β-carborundum, Cr$_\text{Si}$, 3C polytype, charge 0, spin 1, about Td symmetry, nucleus: C with 3 Si at 1.88 Å and 1 Cr at 1.95 Å, 1.95 Å from the atom with the most spin, mean of 4 alike
functional: hybrid DFT (HSE06)
A$_{iso}$(¹³C): -22.9 MHz
¹³C anisotropic hyperfine parameter b (A∥ = a + 2b): -1.47 MHz
Voronoi spin population of the atom: -0.066 electrons
net s-electron spin within the atom's projector augmented-wave sphere: -0.008 electrons
integrated p spin density inside the atomic PAW sphere: -0.052 electrons

cubic diamond (carbon), N$_\text{C}$-Va$_\text{C}$ complex, charge 0, spin 1/2, about Cs symmetry, nucleus: C with 3 C at 1.49 to 1.51 Å, with the most spin, mean of 2 alike
functional: hybrid DFT (HSE06)
remark: may be spin-contaminated
A$_{iso}$(¹³C): 219 MHz
¹³C anisotropic hyperfine parameter b (A∥ = a + 2b): 66.7 MHz
Voronoi spin population of the atom: 0.635 electrons
net s-electron spin within the atom's projector augmented-wave sphere: 0.042 electrons
integrated p spin density inside the atomic PAW sphere: 0.369 electrons